compound & symmetry & system & functional & remark & result \\
\hline
polar orthorhombic (Pca21) Hf0.5Zr0.5O2 with uncompensated vacancies on 1.56% of the O sites & - & (111) film at -2% biaxial strain, one quasi-random Hf16Zr16O63 cell, uniform polarization reversal through the tetragonal structure & r²SCAN+rVV10 & - & mean anion displacement relative to the cations 0.622 angstrom; effective anion charge averaged over the switching path -1.97 e \\
2H-aluminum nitride & - & chromium atom occupying an aluminum lattice site (CrAl), neutral defect with 3 unpaired electrons & hybrid DFT (HSE06) & from a small supercell, whose images affect the defect strongly & Cr-N bond length (2 nearest N atoms) 1.95 angstrom; Cr–N distance (3rd nearest N atom) 1.97 angstrom; separation between chromium and its 4th closest neighboring nitrogen atom 1.97 angstrom \\
interstitial H near the interface of ZrO2/SiO2 on Si(001) & - & 0.4 Å into the amorphous ZrO2 from interface 2, the first interface of SiO2 with ZrO2, bonded to 1 O at charge +1, bonded to 2 Zr at charge -1 & hybrid DFT (HSE06) & one site in one model; includes a wider rearrangement of the stack; the H stays a proton, with its electrons on the stack's own atoms; its depth differs with its charge; this method missed its lab check & disproportionation energy U_eff for 2 D^q → D^(q+1) + D^(q−1), q = 0 -2.08 eV \\
reaction Ir(EtCp)(cod)* → Ir(cyclo[CCH2CH2CHCHCH2CH2CH])(EtCp)* + H* on Ir(111) precovered with 3.7 CO per nm² & - & 1.61 nm² cell, cod: 1,5-cyclooctadiene & harmonic transition-state theory on optB88-vdW//rev-vdW-DF2 & the same calculation in rev-vdW-DF2 missed its lab check on clean surfaces' barriers; may be too fast, as any rise to the separated fragments isn't counted & log10(k$_1$/s⁻¹), forward step, T = 200 °C 7.6; log10(k$_1$/s⁻¹), forward step, T = 300 °C 8.5; log10(k$_1$/s⁻¹), forward step, T = 400 °C 9.2 \\
Al(dmap)Cl2 adsorbed on Al/Cu-terminated η2-CuAl(001) (axes b < c < a) & - & dmap: 1-dimethylamino-2-propoxide & rev-vdW-DF2 & - & shortest adsorbate-to-substrate Al–Cu bond distance 2.53 angstrom; shortest bond from adsorbate Al to surface Al 2.86 angstrom; shortest adsorbate-to-substrate O–Al bond distance 1.86 angstrom; shortest adsorbate-to-substrate Cl–Al bond distance 2.38 angstrom; length of the longest C-C bond within the adsorbed species 1.53 angstrom; length of the Al–O bond in the adsorbed state 1.88 angstrom \\
O$_2$* dissociation to 2 O* on Rh(211) pre-covered with 7.5 O atoms/nm² & - & surface cell area 1.07 nm² & harmonic transition-state theory on rev-vdW-DF2 & this method missed its lab check on clean surfaces' barriers; the layer rearranges into a higher form than its reference, and a lower one may exist; any barrier to entering the layer is left out; no saddle, as the path falls straight to the products & common logarithm of the reaction probability per surface collision from the gas phase at 300 °C, layer blocking not included 0.0 \\
alpha-aluminum oxide & - & chlorine-silicon pair (ClO–SiAl), charge -1, spin 1/2, about C1 symmetry, nucleus: Al with 5 O at 1.80 to 1.99 Å and 1 Cl at 2.13 Å, 4.49 Å from the atom with the most spin & r²SCAN on HSE06 geometries & the isotropic part lacks core polarization & isotropic ²⁷Al HFCC 23.0 MHz; ²⁷Al anisotropic hyperfine constant b (A∥ = a + 2b) 1.45 MHz \\
hydroxylated wz-ZnO(0001) (5.6 μ-OH nm⁻²) & - & O atom (bonded to C, and to Zn of the surface; accepting an H bond from O) of intact adsorbed HCOOH, surface coverage 0.92 nm⁻² & PBEsol ΔSCF on r²SCAN+rVV10 geometries & the slab has an unscreened polarization field; the slab's own field lowers the top's lines by roughly 0.2 eV against the substrate's; at best metastable, as a reacted form is lower; a bond of the surface opens & E$_B$(O 1s) (adsorbate-free surface E$_{vac}$ = 0, calibrated to one experimental line) 534.53 eV; O 1s chemical shift referenced to the substrate's own O 1s line 1.00 eV \\
zinc-blende GaAs & F-43m & As on Ga's site next to interstitial H, charge 0, spin 1/2, about C3v symmetry & hybrid DFT (HSE06) & this charge is never the stable one & summed spin population Σρ(As) 0.87 electrons; summed spin population Σρ(Ga) 0.13 electrons; summed spin population Σρ(H) 0.00 electrons \\
amorphous indium zinc oxide with an atomic In:Zn ratio of 5:1 & - & O atom (bonded to 4 In; 3.99 Å from the defect) at an O vacancy holding one H (charge -1; as H on metal; the missing O was bonded to 3 In; nearest metals In at 1.9 Å, In at 2.0 Å, In at 3.4 Å, In at 3.5 Å and Zn at 3.5 Å) & HSE06 on r²SCAN geometries & such values missed their lab check; a learned potential made the glass; it may ionize in a larger cell; metals trap two of the electrons, and in HSE06 such forms are almost never as stable as charge +1 & ¹⁷O NMR quadrupolar coupling parameter C_Q 0.83 MHz \\
reaction AlH3(N(CH3)3)* → AlH3* + N(CH3)3* on Al/Co-terminated CoAl(110) precovered with 14.3 Al per nm² & - & surface cell area 0.91 nm² & harmonic transition-state theory on optB88-vdW//rev-vdW-DF2 & the same calculation in rev-vdW-DF2 missed its lab check on clean surfaces' barriers; may be too fast, as any rise to the separated fragments isn't counted & log10(k$_1$/s⁻¹), forward step, T = 200 °C 7.2; log10(k$_1$/s⁻¹), forward step, T = 300 °C 8.4; log10(k$_1$/s⁻¹), forward step, T = 400 °C 9.3; log10 of the reactive sticking coefficient at 300 °C 0.0 \\
Ti at the Ir(111)/3C-SiC(111) coincidence interface with Si-terminated SiC & - & one solute per 0.77 nm² of interface, lattice-matched at 4:3 surface cells with a 30° twist, mismatch strain of 1.9% and 1.9% taken up by SiC & DFT-PBEsol & not checked against measurements; an idealized interface, with no sites tried inside the SiC & E$_{seg}$,min (from a bulk Ir substitutional site, negative if bound) -0.25 eV \\
F-terminated Si(100)-(2×1) (one F per dimer atom) & - & C atom (in C2H5O; bonded to 3 H and C) of reacted Si(OEt)4 (split into C6H15FO3Si (with F from the slab, with no bond to the surface) and C2H5O (on Si)), surface coverage 0.85 nm⁻² & r²SCAN on r²SCAN+rVV10 geometries & other products may be lower & ground-state q$_{Bader}$(C) 0.13 e; Bader charge of C with the core hole (hole charge included) -1.08 e; Bader electron gain ΔN of the adsorbate in response to core ionization (overestimates the transferred charge) 0.11 \\
amorphous In-Ga oxide (In:Ga = 1:2) & - & O atom (bonded to 1 In and 2 Ga; 3.01 Å from the defect) at an O vacancy (charge +2; the missing O was bonded to 1 In and 2 Ga; nearest metals Ga at 2.1 Å, Ga at 2.2 Å, In at 2.9 Å, In at 3.3 Å and Ga at 3.4 Å) & DFT (r2SCAN) & such values missed their lab check; a learned potential made the glass & ¹⁷O NMR quadrupolar coupling parameter C_Q 4.76 MHz; EFG asymmetry parameter η 0.28 \\
bilayer of BiTeI (Te-Bi-I from the bottom) in AbC BcA stacking & - & stacking listed bottom to top, anions in uppercase & r²SCAN+rVV10 & - & spacing of the atomic planes bounding the van der Waals gap 3.362 angstrom; interlayer shear mode (SM) frequency for rigid layers 10.1 cm⁻¹; rigid-layer LBM frequency 21.0 cm⁻¹ \\
the reactant complex of the gas-phase abstraction Rh(EtCp)(cod) + H → Rh(cyclo[CH2CH2CHCHCH2CHCHCH])(EtCp) + H2 & - & doublet; cod: 1,5-cyclooctadiene & r²SCAN-D4//ωB97X-D3(BJ) & not checked against measurements & H − H(separated reactants) at 298 K -1.3 kJ mol⁻¹ \\
alpha-gallium(III) nitride & - & calcium-manganese pair (CaGa–MnGa), charge -1, spin 2, about Cs symmetry, nucleus: Ca with 4 N at 2.22 to 2.26 Å, part of the defect, 3.15 Å from the atom with the most spin & hybrid DFT (HSE06) & the isotropic part lacks core polarization & smallest-magnitude principal value of the ⁴³Ca hyperfine tensor 0.06 MHz; principal ⁴³Ca hyperfine coupling of middle magnitude 0.27 MHz; principal ⁴³Ca hyperfine coupling largest in magnitude -0.34 MHz \\
amorphous InGaZnO_x (In/Ga/Zn molar ratio 3/1/1) & - & In atom (bonded to 6 O; 3.59 Å from the defect) at an O vacancy (charge 0; the missing O was bonded to 2 In, 1 Ga and 1 Zn; nearest metals Ga at 1.4 Å, In at 2.0 Å, In at 2.2 Å, Zn at 2.6 Å and Ga at 3.2 Å) & HSE06 on r²SCAN geometries & such values missed their lab check, which had only other elements; a learned potential made the glass; it may ionize in a larger cell & ¹¹⁵In C_Q 284 MHz \\
Mn-substituted Σ5 (210)[001] STGB (Ni site) of CsCl-type NiAl & - & solute coverage of 5.45 nm⁻² & DFT (LDA) & the solute changed the boundary's structure & moment on the Mn solute atom 2.67 μ_B \\
cubic indium(III) oxide & - & magnesium-magnesium pair (MgIn–MgIn), lowest formation energy configuration for each q & DD-r²SCAN & the pair may not be bound; not checked against measurements & relaxation volume ΔV$_{rel}$ of the -2 charge state, Fermi energy at the valence band edge -6.2 Å3; Ω$_{rel}$ for q = -2 with E$_F$ at the conduction-band minimum -17.6 Å3; (dE_f/dε_∥)_min over orientations, (001) biaxial strain, tension positive, q = -2, E$_F$ = E$_{VBM}$ 69 meV/%; largest (most positive) strain derivative of the formation energy among defect orientations, (001) biaxial tension, charge state -2, Fermi level at the valence band maximum 74 meV/%; strain derivative of the defect formation energy for uniaxial stress along [110] (tensile strain positive), charge state -2, E$_F$ at the VBM, minimum over defect orientations 17 meV/%; formation energy change per unit tensile strain under [110] uniaxial stress, highest value over orientations, q = -2, E$_F$ at the valence band maximum 32 meV/% \\
amorphous As2Se3 & - & one He atom, at one cell's lowest site, centred 2.98 Å from the nearest atom of the undisturbed glass, closest contact He to Se 3.08 Å, at rest & r²SCAN+rVV10 & a learned potential made the glass & harmonic vibrational frequency of the guest's highest mode with the glass atoms frozen 210 cm⁻¹; 2nd largest harmonic wavenumber of the guest species with the host immobilized 100 cm⁻¹ \\
oxygen vacancy in amorphous mixed In–Hf oxide, metal ratio In:Hf = 5:1 & - & mean over sites, Fermi level at the conduction band minimum, against ½O$_2$ & DD-PBE0 & a learned potential made the glass; not checked against measurements; some of its traps are shallow in r2SCAN, and may ionise in a larger cell & defect formation energy, q = 0 3.45 eV \\
amorphous SrTiO$_3$ with one added Mo atom & - & total charge +2, E$_F$ halfway between the band edges, sample mean over cells with the metal at each cell's lowest-energy site & PBEsol on r²SCAN geometries & not checked against measurements; a learned potential made the glass; charge or spin leaves the guest in some cells; this method may prefer other sites & E$_{sol}$ vs. bulk Mo 1.23 eV; insertion energy relative to an isolated Mo atom -5.89 eV \\
α-cristobalite SiO2(101) with 4.9 single silanols per nm² & - & reaction O-GeCl3* + NH3 → O-GeCl2(NH2)* + HCl (co-reactant's ligand exchange; following O-H* + GeCl4 → O-GeCl3* + HCl; the grafted Ge is bonded to one O of the surface), 1.63 nm² cell & transition-state theory on HSE06-D3(BJ)//r²SCAN+rVV10 & r2SCAN+rVV10 missed its lab check on barriers; the products lie above the transition state & log10 of the first-order rate constant in s⁻¹ for barrier crossing from the adsorbed state at 300 °C 7.8; log10 of the first-order rate constant in s⁻¹ for barrier crossing from the adsorbed state at 400 °C 8.5 \\
reaction SiH$_3$CH$_3$* → SiH$_2$CH$_3$* + H* on Si-terminated CoSi$_2$(111) precovered with 1.8 PF$_3$ per nm² & - & surface cell area 1.12 nm² & harmonic transition-state theory on r²SCAN+rVV10//rev-vdW-DF2 & the same calculation in rev-vdW-DF2 missed its lab check on clean surfaces' barriers; any barrier to entering the layer is left out & common logarithm of the reaction probability per surface collision from the gas phase at 300 °C, layer blocking not included -3.1 \\
cubic aluminum antimonide & - & boron in an interstitial position (B$_\text{i}$) & r²SCAN+rVV10 & - & shortest B–Al bond length, q = -2 2.09 angstrom \\
rutile stannic oxide & P4$_2$/mnm & manganese atom occupying a tin lattice site (MnSn), charge -1, spin 2, about C2h symmetry, nucleus: Sn with 6 O at 2.00 to 2.08 Å, 3.71 Å from the atom with the most spin, mean of 2 alike & PBEsol on HSE06 geometries & - & net unpaired spin inside the atomic Voronoi polyhedron 0.003 electrons \\
4H-silicon carbide & P6$_3$mc & sulfur-vacancy pair (SC–VSi), 4H, Q = 0, S = 1, h-site C plus h-site Si, pseudo-Cs & DD-PBE0 on HSE06 geometries & such values missed their lab check; not corrected for spin contamination & ZFS parameter D (spin-spin only) 1823 MHz; spin-spin ZFS parameter abs(E$_{SS}$) 187 MHz \\
SiCl adsorbed on Ni-terminated δ-Ni2Si(100) (axes b < a < c) precovered with 3.8 SiCl per nm² & - & surface cell area 1.05 nm² & rev-vdW-DF2 & - & net QTAIM charge on the adsorbate 0.34 e; adsorption-induced work function change 0.03 eV; largest harmonic frequency of the adsorbed species 512 cm⁻¹ \\
dimolybdenum carbide (Mo$_2$C) & Pbcn & S$_\text{i}$ migration, resting configuration: S substituting for C, displaced C atom pushed off its site, minimum-diffusivity direction [010] & r²SCAN+rVV10 + harmonic transition-state theory on rescaled r²SCAN geometries and vibrations & not checked against measurements; the lowest interstitial has a host atom off its site, which may take a high barrier to reach; in the undisturbed crystal it would dissolve less, bind to vacancies more strongly and perhaps move faster; one saddle of the network is mostly a move of host atoms, with an assumed prefactor; most of the impurity would be trapped at vacancies, so a measured diffusivity would be lower; reaching this path from the most stable site may cost more & log₁₀ D (D in m²/s) at 100 °C -41.3; log₁₀ D (D in m²/s) at 400 °C -26.0; log₁₀ D (D in m²/s) at 800 °C -18.9; Arrhenius activation energy E$_a$ of diffusion at 400 °C 2.53 eV; log₁₀ of the diffusivity prefactor in m²/s at 400 °C -7.0 \\
diamond-cubic germanium & - & aluminum-vacancy complex (AlGe–VGe), lowest formation energy configuration for each q & hybrid DFT (HSE06) & - & formation enthalpy change ΔH$_f$ of the defect (q = -2, E$_F$ = E$_{VBM}$) at -1.5% hydrostatic volumetric strain -194 meV; formation enthalpy change ΔH$_f$ of the defect (q = -2, E$_F$ = E$_{VBM}$) at +1.5% hydrostatic volumetric strain 175 meV; formation energy shift for q = -2 at E$_F$ = E$_V$ under -2% in-plane biaxial strain on (001), energetically preferred orientation -658 meV; formation energy shift for q = -2 at E$_F$ = E$_V$ under +2% in-plane biaxial strain on (001), energetically preferred orientation -137 meV; ΔE$_{form}$ (-1% strain, uniaxial stress ∥ [110], q = -2, E$_F$ at VBM, most stable orientation) -297 meV; ΔE$_{form}$ (+1% strain, uniaxial stress ∥ [110], q = -2, E$_F$ at VBM, most stable orientation) -108 meV \\
amorphous InGaZnO$_4$ with an areal OH density of 6.9 groups/nm² & - & reaction O-H* + O-GaMe2* → (O)2GaMe* + CH4 (later ligand exchange; following O-H* + GaMe3 → O-GaMe2* + CH4; the grafted Ga is bonded to two O of the surface), 1.16 nm² surface cell & rev-vdW-DF2//r²SCAN+rVV10 & not checked against measurements; one patch of a glass that a learned potential made & energy of reaction to the separated products, best of the sites examined -0.19 eV \\